Pt-Co-Cu-Ni compound PtCoCu4Ni2 in P4/mmm, no. 123 by revPBE => electronic density of states near the Fermi level (within about 0.4 eV) 1.142 states/eV per atom, electron spin polarization in an energy window around EF -50.82 %, largest on-site spin moment 1.752 Bohr magnetons
Hf2Zr2C3N in R-3m, neutral C interstitial, 32-atom cell by GGA-PBEsol => electronic density of states near the Fermi level (within about 0.4 eV) 0.211 states/eV per atom
TaWN2 in Pmm2, neutral N vacancy (next to 4 Ta and 2 W), 32-atom cell by GGA-PBEsol => electronic density of states near the Fermi level (within about 0.4 eV) 0.348 states/eV per atom
Zr2TiPdSi4 in Pm, Ge substituting for Si (next to 2 Pd, 5 Si, 2 Ti and 3 Zr), 25% Ge by GGA-PBEsol => electronic density of states near the Fermi level (within about 0.4 eV) 0.435 states/eV per atom
molybdenum rhenium sulfide (MoReS4), point defect Bi_Re in a sheet, 16.7% Bi-doped, at an in-plane biaxial strain of +1.6% by GGA-PBE => electronic density of states near the Fermi level (within about 0.4 eV) 0.272 states/eV per atom
lanthanum iron phosphide (LaFe4P12) in Im-3, no. 204, neutral point defect V_P, 34-site supercell by r²SCAN => electronic density of states near the Fermi level (within about 0.4 eV) 0.183 states/eV per atom
orthorhombic PtSi, point defect Zn_Pt, x_Zn = 6.25% by DFT-LDA => electronic density of states near the Fermi level (within about 0.4 eV) 0.259 states/eV per atom
strontium platinum silicide (SrPtSi) in P213, no. 198 by PW91 => electronic density of states near the Fermi level (within about 0.4 eV) 0.262 states/eV per atom
rhodium gallium arsenide (Rh5Ga2As) in Pbam, no. 55 by GGA-PBE => electronic density of states near the Fermi level (within about 0.4 eV) 0.536 states/eV per atom
TaNbMoWSe8 in Pmm2, no. 25 by GGA-PBE => electronic density of states near the Fermi level (within about 0.4 eV) 0.377 states/eV per atom
TiNbCN in P-6m2, no. 187 by r²SCAN => electronic density of states near the Fermi level (within about 0.4 eV) 0.468 states/eV per atom
Mo3Al8 in C2/m, neutral Mo vacancy (11-fold site), 33-atom cell by DFT-LDA => electronic density of states near the Fermi level (within about 0.4 eV) 0.288 states/eV per atom